Computed values

AlN (space group P63mc), O on N's site at the inversion domain boundary of the type IDB* on (10-10), charge +1 by r2SCAN (remark: not checked against measurements) → segregation energy (on the site nearest the fault plane, negative if bound) -0.133 eV
reaction RhCp(CO)2(g) + 2 Al(CH3)3(g) → RhAl(s) + AlCp(g) + 2/3 CH2CHCCH(g) + 2 CO(g) + H2(g) + 10/3 CH4(g) by CCSD(T) with measured sublimation enthalpies and rev-vdW-DF2's formation energy of the solid → reaction enthalpy at 298 K -0.07 eV
H-terminated 4H-SiC(0001) (except at the reaction site), reaction CH3* + H* → CH4(g) (recombinative desorption) at two neighbouring top atoms (Si-CH3 and Si-H), 0.98 nm² supercell by RPBE//r²SCAN+rVV10 (remark: r2SCAN+rVV10 missed its lab check on barriers; a spin crossing wasn't calculated) → activation barrier 3.19 eV, reverse barrier (from the adsorbed products) 0.27 eV
gaseous AlMe2F, name: fluorodimethylaluminium by B2GP-PLYP-D3(BJ)//ωB97X-D3(BJ) → vertical ionization energy 10.25 eV, adiabatic ionization energy 9.56 eV
twofold-coordinated N with a dangling bond (bonded to two Si) near the Si₂N₂O/Si(001) interface, 0.9 Å into the amorphous Si2N2O from interface 1, total charge +1, reaction: N-H + H in a bond of the channel → bare N + H2 by r²SCAN + transition-state theory with a kT/h prefactor (remark: one path at one site in one model; a route with other bond changes is lower; an end point may not be fully relaxed; more than one step, with one saddle converged; not checked against measurements) → log10 of the zero-point-corrected forward rate per second (at 125 °C) -7.4, log10 of the zero-point-corrected forward rate per second (at 400 °C) 1.1, log10 of the zero-point-corrected reverse rate per second (at 125 °C) -2.2, log10 of the zero-point-corrected reverse rate per second (at 400 °C) 4.2
reaction Ru(C6H6)(chd)* → Ru(chd)* + C6H6* on Ru(10-15), chd: 1,3-cyclohexadiene by harmonic transition-state theory on optB88-vdW//rev-vdW-DF2 (remark: the same calculation in rev-vdW-DF2 missed its lab check on barriers; no saddle, as the path falls straight to the products) → log10 of the forward rate constant in s⁻¹ (200 °C) 13.0, log10 of the forward rate constant in s⁻¹ (300 °C) 13.1, log10 of the forward rate constant in s⁻¹ (400 °C) 13.1, log10 of the backward rate constant in s⁻¹ (300 °C, per site at unit coverages) -5.0, log10 of the reaction probability per collision from the gas (300 °C) 0.0
the gas-phase protolysis Al(CH3)3 + HN(CH3)2 → Al(N(CH3)2)(CH3)2 + CH4 by transition-state theory with Eckart tunneling on r²SCAN-D4//ωB97X-D3(BJ) (remark: the same calculation in ωB97M-V missed its lab check on rates) → log10 of the rate constant in cm³ molecule⁻¹ s⁻¹ (100 °C, high-pressure limit) -13.8, log10 of the rate constant in cm³ molecule⁻¹ s⁻¹ (200 °C, high-pressure limit) -13.9, log10 of the rate constant in cm³ molecule⁻¹ s⁻¹ (300 °C, high-pressure limit) -14.0, log10 of the rate constant in cm³ molecule⁻¹ s⁻¹ (400 °C, high-pressure limit) -14.0
amorphous In-Ga-Zn-O (In:Ga:Zn = 3:1:2), Ga atom (bonded to 5 O; to 4 O without the defect; 3.42 Å from the defect) at an O vacancy (charge 0; the missing O was bonded to 2 In, 1 Ga and 1 Zn; nearest metals In at 1.5 Å, In at 1.7 Å, Ga at 2.3 Å, Zn at 2.9 Å and Ga at 3.4 Å) by r2SCAN (remark: not checked against measurements; a learned potential made the glass; includes a lasting rearrangement of the glass; with the core hole its sign may differ) → initial-state Ga 1s binding-energy shift (relative to its element's mean in the defect-free film) 0.06 eV, initial-state Ga 1s binding-energy shift (relative to the same atom without the defect) -0.30 eV
one Ru atom on free-standing monolayer 1H-MoS2 with two S vacancies, one in each face and as close as they can be, at 4% biaxial tension, at its deepest site by r²SCAN+rVV10 → distance from the sheet's mid-plane 0.71 Å, Bader charge of Ru -0.42 e, Hirshfeld moment of Ru 0.00 μB, net spin moment 0 μB, shortest Ru-Mo distance 2.34 Å
GeF₃Br → GeF₂Br + F (gas phase) by r²SCAN-D4//ωB97X-D3(BJ) (remark: not checked against measurements) → bond dissociation energy at 0 K 5.07 eV
gaseous Y(OMe)3, name: trimethoxoyttrium by ωB97M-V without VV10//ωB97X-D3(BJ) → dipole moment 0.01 D
the reaction Ir(EtCp)* → Ir* + (EtCp)* on Ir(211) by harmonic transition-state theory on optB88-vdW//rev-vdW-DF2 (remark: the same calculation in rev-vdW-DF2 missed its lab check on barriers; the saddle has no imaginary mode on a rigid slab; the barrier may be too low, as DFT didn't follow the whole path; a much lower path may exist) → log10 of the forward rate constant in s⁻¹ (200 °C) -1.0, log10 of the forward rate constant in s⁻¹ (300 °C) 1.6, log10 of the forward rate constant in s⁻¹ (400 °C) 3.4, log10 of the backward rate constant in s⁻¹ (300 °C, per site at unit coverages) 1.9
the reaction cyclo[CCCHCHCH]* → CCHCHCHC* on Mo(110) by r²SCAN+rVV10//rev-vdW-DF2 (remark: the same calculation in rev-vdW-DF2 missed its lab check) → activation barrier from the adsorbed reactant 0.81 eV
amorphous In-Ga-Zn oxide (In:Ga:Zn = 5:1:3), O atom (bonded to 2 In, 1 Ga and 1 Zn; 3.32 Å from the defect) at an O vacancy holding two H (charge +2; as one H on metal and a hydroxyl; the missing O was bonded to 3 In and 1 Zn; nearest metals In at 2.1 Å, In at 2.1 Å, In at 2.6 Å, Zn at 2.7 Å and In at 3.6 Å) by HSE06 on r²SCAN geometries (remark: such values missed their lab check; a learned potential made the glass; includes a lasting rearrangement of the glass) → quadrupole coupling C_Q of ¹⁷O 1.42 MHz
an adlayer of SiH on Si-terminated HfSi(210) (axes b < c < a), 1.07 nm² cell by rev-vdW-DF2 → work function (0.9 per nm²) 4.60 eV, mean Bader charge per adsorbate (0.9 per nm²) -0.43 e, work function (3.7 per nm²) 4.38 eV, mean Bader charge per adsorbate (3.7 per nm²) -0.23 e, work function (7.5 per nm²) 4.56 eV, mean Bader charge per adsorbate (7.5 per nm²) -0.25 e
CH₂CHCH(ads) → CH₂CHC(ads) + H(ads) on Si-terminated PtSi(011) (axes b < a < c) by harmonic transition-state theory on RPBE//rev-vdW-DF2 → log10 of the forward rate constant in s⁻¹ (200 °C) -11.2, log10 of the forward rate constant in s⁻¹ (300 °C) -7.0, log10 of the forward rate constant in s⁻¹ (400 °C) -4.0, log10 of the backward rate constant in s⁻¹ (300 °C, per site at unit coverages) 2.6
amorphous MoO₃ with 4.1 OH/nm² (model of the native oxide on Mo), tetrakis(dimethylamido)hafnium adsorbed on a full inhibitor layer of ethanol (bound by EtOH + OH* → C2H5O* + H2O; 3.4 per nm²), 1.46 nm² supercell by r²SCAN+rVV10 (remark: not checked against measurements; includes a rearrangement of the surface; one patch of a glass that a learned potential made) → molecular adsorption energy (negative if bound) -1.88 eV
one Ag atom on free-standing monolayer 1T-PtS2 with two S vacancies, one in each face and as close as they can be, at the transition state for passing through by r²SCAN+rVV10 → distance from the sheet's mid-plane 1.45 Å, Bader charge of Ag 0.28 e, Hirshfeld moment of Ag 0.00 μB, net spin moment 1 μB, shortest Ag-Pt distance 2.63 Å, deformation energy of the sheet 2.28 eV
Lu2MgGe2 (space group P4/mbm), r2SCAN structure by r²SCAN + SOC → product ρλ of resistivity and mean free path (constant mean free path, along a) 43.0 ×10⁻¹⁶ Ω m², product ρλ of resistivity and mean free path (constant mean free path, along c) 22.1 ×10⁻¹⁶ Ω m², product ρλ of resistivity and mean free path (constant mean free path, from the conductivity's mean over directions) 32.7 ×10⁻¹⁶ Ω m²
the gas-phase dissociative electron attachment e⁻ + TiCl3(NEtMe) → TiCl2(NEtMe) + Cl⁻ by ωB97M-V//ωB97X-D3(BJ) (remark: not checked against measurements) → thermochemical threshold energy at 0 K 0.39 eV
aqueous cleavage of the Ge-H bond of GeH(GeH3)2-H (a cluster model of germanium) by OH⁻ with N(CH3)4⁺, 3 extra explicit H2O, [preassociated etchant] = 1 M, direct route, no adduct by LC-ωPBE-D3(BJ)/SMD//B3LYP-D4 (remark: this method missed its lab check; in ωB97M-V/SMD it lies below a neighboring minimum, so is no barrier from that side) → Gibbs energy of the second transition state relative to the separated reactants (H transfer, 25 °C) 112.1 kJ/mol
amorphous In-Ga-Zn-O (In:Ga:Zn = 2:3:1), Zn atom (neighbours O at 1.94, 1.94 and 1.96 Å; nearest metal Zn at 2.57 Å; 1.88 Å from the defect) at an O vacancy (charge +1; the missing O was bonded to 1 In, 1 Ga and 2 Zn; nearest metals Zn at 1.9 Å, Zn at 1.9 Å, Ga at 2.0 Å, In at 2.4 Å and In at 3.3 Å) by HSE06 on r²SCAN geometries (remark: not checked against measurements; a learned potential made the glass; the structure isn't a minimum in HSE06; the isotropic part lacks core polarization; this form is never the stable one in HSE06) → isotropic ⁶⁷Zn hyperfine coupling 240 MHz, principal ⁶⁷Zn hyperfine value (smallest in size) 227 MHz, principal ⁶⁷Zn hyperfine value (middle in size) 231 MHz, principal ⁶⁷Zn hyperfine value (largest in size) 261 MHz
dried amorphous SiO2, with strained, exposed Si and 1.4 free OH per nm², reaction O-H* + SiMe3(NMe2) → O-SiMe3* + HNMe2 (first ligand exchange), 1.45 nm² cell by rev-vdW-DF2//r²SCAN+rVV10 (remark: not checked against measurements; one patch of a glass that a learned potential made) → reaction energy (from the separated reactants to the separated products) -0.96 eV, reaction energy (from the separated reactants to the adsorbed products, before desorption) -1.37 eV, desorption energy of the gaseous product 0.41 eV
the aqueous cleavage of the Si-N bond of Si(NH2)2F-NHSiH3 (a cluster model of silicon nitride) by F⁻ with NH4⁺, 3 further explicit waters, etchant at 1 mol/L, its parts already together, associative path by ωB97M-V/SMD//B3LYP-D4 (remark: this method missed its lab check) → electronic energy of the reactant complex relative to the separated reactants -41.7 kJ/mol, electronic energy of the first transition state relative to the separated reactants (Si-F forms) -26.5 kJ/mol, electronic energy of the first intermediate relative to the separated reactants (adduct) -71.0 kJ/mol, electronic energy of the second transition state relative to the separated reactants (H transfer) -31.4 kJ/mol, electronic energy of the second intermediate relative to the separated reactants (adduct) -46.1 kJ/mol, electronic energy of the third transition state relative to the separated reactants (Si-N breaks) -27.3 kJ/mol
pristine α-Al₂O₃(0001), ordered monolayer of the carboxylic acid C13H23F3O2 (R-COOH → RCOO* + H*, R = 12,12,12-trifluorododecyl, H* on a surface anion), 3.41 × 10¹⁴ molecules/cm², 2 per cell by BEEF-vdW on rev-vdW-DF2 geometries (remark: this kind of calculation missed its lab check; such changes were mostly too negative) → change in work function on coating (the step in the vacuum level, with no band bending) 0.54 eV
an NbOI2-type monolayer of NbOBr2, at +1% biaxial strain, relaxed from a polar start by LDA (remark: not checked against measurements) → valence band maximum relative to the vacuum above -5.812 eV, conduction band minimum relative to the vacuum above -5.099 eV
amorphous InGaZnO4 of low density (4.75 g/cm³), O atom (neighbours Ga at 1.81 Å (which has 4 O), Zn at 1.98 Å (4 O), In at 2.14 Å (5 O); 3.23 Å from the defect) at an O vacancy holding one H (charge -1; as H on metal; the missing O was bonded to 2 In and 1 Ga; nearest metals Ga at 1.6 Å, In at 2.3 Å, Ga at 3.3 Å, In at 3.6 Å and In at 3.7 Å) by r2SCAN (remark: such values missed their lab check; a learned potential made the glass; metals trap two of the electrons, and in HSE06 such forms are almost never as stable as charge +1; the sign means little, as η is near 1) → quadrupole coupling C_Q of ¹⁷O 4.77 MHz, field-gradient asymmetry η 0.94
Si0.5Ge0.5(100)-(2×1), with one H on each dimer atom, etch step (*Ge)(*GeH)(*Si)SiH + HCl(g) → (*Ge)(*GeH)SiHCl + *SiH (HCl breaking the Si-Si back bond), at the Si that starts bonded to H at 1.49, Si at 2.36, Ge at 2.40 and Ge at 2.45 Å, whose 2.36 Å bond breaks, 1.22 nm² cell by r²SCAN+rVV10 (remark: not checked against measurements; one random arrangement of the alloy) → adsorption energy before reaction (negative if bound) -0.18 eV, reaction energy (from the separated reactants to the product) -0.34 eV
Mo(CO)₅* → Mo(CO)₄* + CO* on the Si-terminated (10-11) surface of hexagonal MoSi₂ by rev-vdW-DF2 → Mo-C distance in the transition state (breaking bond) 2.71 Å, magnitude of the transition state's imaginary frequency (rigid slab) 147 cm-1, net Bader charge on the adsorbate in the transition state -2.84 e, zero-point correction to the forward barrier -0.02 eV
CHClBr⁻ formation by electron attachment to gas-phase CH₂ClBr with loss of a neutral hydrogen atom by r²SCAN-D4//ωB97X-D3(BJ) (remark: not checked against measurements) → thermochemical threshold energy at 0 K 2.47 eV
the gas-phase dissociative ionization e⁻ + HfMeF2 → HfF2 + CH3⁺ + 2 e⁻ by ωB97M-V//ωB97X-D3(BJ) (remark: not checked against measurements; the spin-orbit correction may lower a closed shell slightly too much) → thermochemical threshold energy at 0 K 12.68 eV
Al₂O₃-on-Al₀.₂₅Ga₀.₇₅N heterostructure with (0001) substrate orientation, Al atom (bonded to 3 O at 1.71 to 2.20 Å and 1 N at 1.90 Å; 2.5 Å from the defect's centre; 1.0 Å into the amorphous Al2O3 from the interface at the N face (000-1) of Al0.25Ga0.75N) at an O vacancy (charge +2; 1.1 Å into the amorphous Al2O3 from the interface at the N face (000-1) of Al0.25Ga0.75N) in a stack by PBEsol ΔSCF on HSE06 geometries (remark: atoms' shifts narrowly missed their lab check; one small model of the interface; the glass has partly ordered; includes a wider rearrangement of the stack; the frozen core made Al's shifts 12% off in test molecules) → final-state (screening) part of the Al 2p shift (relative to the same atom without the defect) -0.20 eV